Calculated properties

We ran r²SCAN on Cs2Sn2O3 (I213) and found that its ΔHf is -1.6 eV atom⁻¹.

We ran PBEsol on tetragonal IrLiTi2 (P4/nmm) and found that its ΔHf is -0.3 eV atom⁻¹.

When triclinic O40SiTi16V7 (P-1) is calculated with r2SCAN+U, the ΔHf is -3.0 eV atom⁻¹.

We ran PBEsol on monoclinic In3IrNi (P2_1/m) and found that its ΔHf is -0.2 eV atom⁻¹.

We ran r2SCAN+U on monoclinic Cu7KO32W8 (C2) and found that its ΔHf is -1.7 eV atom⁻¹.

When Fe2Sb (P-3m1) is calculated with r²SCAN, the ΔHf is 0.1 eV atom⁻¹.

We ran r²SCAN on orthorhombic B2Mo2Ni (Immm) and found that its ΔHf is -0.5 eV atom⁻¹.

When monoclinic In5Rh6Ta (P2/m) is calculated with r²SCAN, the ΔHf is -0.5 eV atom⁻¹.

When KAlW2O8 (R-3m) is calculated with r²SCAN, the ΔHf is -2.5 eV atom⁻¹.

When hexagonal LiNbS8W3 (P6_3/mmc) is calculated with r²SCAN, the ΔHf is -1.1 eV atom⁻¹.

We ran r²SCAN on tetragonal Al4RhSr (P4/nbm) and found that its ΔHf is -0.3 eV atom⁻¹.

We ran r²SCAN on tetragonal CsCuPt2Si (I-4m2) and found that its ΔHf is -0.1 eV atom⁻¹.

When tetragonal Al8Cu4Hf (I4/mmm) is calculated with r²SCAN, the ΔHf is -0.3 eV atom⁻¹.

We ran r²SCAN on L10 FePd and found that its ΔHf is -0.1 eV atom⁻¹.

We ran r2SCAN+U+rVV10 on monoclinic Cu4GeO6 (C2) and found that its ΔHf is -1.0 eV atom⁻¹.

We ran r²SCAN on monoclinic Al3Cs3RbS8Tl (Cc) and found that its ΔHf is -1.4 eV atom⁻¹.

We ran r²SCAN on double perovskite Ba2MoNiO6 (Fm-3m) and found that its ΔHf is -2.5 eV atom⁻¹.

When monoclinic O7Sn3Zn (Cc) is calculated with r²SCAN, the ΔHf is -1.8 eV atom⁻¹.

When monoclinic Hf2Lu2O7 (C2/m) is calculated with r²SCAN, the ΔHf is -3.7 eV atom⁻¹.

When hexagonal B2CaNa3Pt6 (P6/mmm) is calculated with r²SCAN, the ΔHf is -0.5 eV atom⁻¹.

We ran r2SCAN+rVV10 on hexagonal KNbSe2 (P6_3/mmc) and found that its ΔHf is -1.2 eV atom⁻¹.

We ran HSE06 on orthorhombic HfLuO6Ta (Pna2_1) and found that its ΔHf is -3.4 eV atom⁻¹.

When TaNb2O3 (P4/mmm) is calculated with PBEsol, the ΔHf is -2.1 eV atom⁻¹.

We ran PBEsol on monoclinic Mo2Nb18O51 (C2/m) and found that its ΔHf is -2.6 eV atom⁻¹.